r2SCAN predicts that an O atom (bonded to 4 In; 2.78 Å from the defect) at interstitial H (charge +1; as a hydroxyl; nearest metals In at 2.4 Å, In at 2.6 Å, In at 2.8 Å, In at 2.9 Å and In at 3.4 Å) in amorphous In-Ga-Zn oxide (In:Ga:Zn = 3:1:2) (remark: such values missed their lab check; a learned potential made the glass) has a ¹⁷O NMR quadrupolar coupling parameter C_Q of 1.79 MHz and an electric-field-gradient (EFG) asymmetry η of 0.65.
HSE06 on r2SCAN geometries gives an O atom (bonded to 2 In, 1 Ga and 1 Zn at 1.85 to 2.38 Å) in a-In–Ga–Zn–O with cation ratio In:Ga:Zn = 1:1:2 (pristine, quenched model 5) (remark: such values missed their lab check; a learned potential made the glass) a ¹⁷O NMR quadrupolar coupling parameter C_Q of 3.58 MHz.
LAK on r2SCAN geometries predicts that an O atom (bonded to 1 In, 1 Ga and 1 Zn; 3.77 Å from the defect) at an O vacancy holding one H (charge -1; as H on metal; the missing O was bonded to 2 In and 1 Zn; nearest metals In at 2.0 Å, Zn at 2.3 Å, In at 2.5 Å, Ga at 2.8 Å and Ga at 3.4 Å) in a-In–Ga–Zn–O with cation ratio In:Ga:Zn = 3:2:1 (remark: such values missed their lab check; a learned potential made the glass; it may ionize in a larger cell; metals trap two of the electrons, and in HSE06 such forms are almost never as stable as charge +1) has a ¹⁷O NMR quadrupolar coupling parameter C_Q of -3.22 MHz.
HSE06 on r2SCAN geometries predicts that an O atom (bonded to 3 In and 1 Ga; 3.78 Å from the defect) at an O vacancy holding two H (charge +2; as one H on metal and a hydroxyl; the missing O was bonded to 3 In; nearest metals In at 1.8 Å, In at 2.2 Å, In at 2.3 Å, In at 3.7 Å and In at 3.7 Å) in amorphous In-Ga-O with In:Ga = 3:1 (remark: such values missed their lab check; a learned potential made the glass) has a ¹⁷O NMR quadrupolar coupling parameter C_Q of 2.68 MHz.
HSE06 on r2SCAN geometries gives an O atom (bonded to 2 In and 1 Ga; 3.62 Å from the defect) at interstitial H (charge -1; as a hydroxyl; nearest metals Zn at 2.4 Å, In at 2.7 Å, In at 2.8 Å, Zn at 2.9 Å and In at 2.9 Å) in InGaZnO₄ (amorphous, low density, 4.75 g/cm³) (remark: such values missed their lab check; a learned potential made the glass; metals trap two of the electrons, and in HSE06 such forms are almost never as stable as charge +1; includes a lasting rearrangement of the glass) a ¹⁷O NMR quadrupolar coupling parameter C_Q of 5.04 MHz.
LAK on r2SCAN geometries predicts that an O atom (neighbours Zn at 1.98 Å (which has 4 O), In at 2.15 Å (6 O), In at 2.20 Å (6 O); 2.67 Å from the defect) at interstitial H (charge -1; as H on metal; nearest metals Zn at 1.7 Å, In at 1.8 Å, Zn at 2.6 Å, Zn at 3.1 Å and Ga at 3.2 Å) in a-In–Ga–Zn–O with cation ratio In:Ga:Zn = 5:1:3 (remark: such values missed their lab check; a learned potential made the glass; usually not the lowest form at this charge) has a ¹⁷O NMR quadrupolar coupling parameter C_Q of 4.85 MHz and an electric-field-gradient (EFG) asymmetry η of 0.27.
r2SCAN gives an O atom (bonded to 3 In; to 4 In without the defect; 3.90 Å from the defect) at an O vacancy (charge +2; the missing O was bonded to 4 In; nearest metals In at 2.1 Å, In at 2.2 Å, In at 2.3 Å, In at 2.7 Å and In at 3.5 Å) in a-In₂O₃ (remark: such values missed their lab check; a learned potential made the glass; the structure isn't a minimum in HSE06; includes a lasting rearrangement of the glass) a ¹⁷O NMR quadrupolar coupling parameter C_Q of -2.08 MHz and an electric-field-gradient (EFG) asymmetry η of 0.88.
r2SCAN gives an O atom (bonded to 2 Ga and 1 Zn at 1.84 to 1.95 Å) (the higher in coupling of 2 such) in amorphous Ga-Zn-O with Ga:Zn = 1:1 (pristine, quenched model 2) (remark: such values missed their lab check; a learned potential made the glass) a ¹⁷O NMR quadrupolar coupling parameter C_Q of 5.87 MHz and an electric-field-gradient (EFG) asymmetry η of 0.06.